DFT results

[r2SCAN+D3(BJ)-ATM] Nb4N4S3O [P1] (remark: doubtful: the cell and its end members may not have kept one structure): energy of mixing from NbNO and NbNS in the P21/c structure = 71.49 meV/atom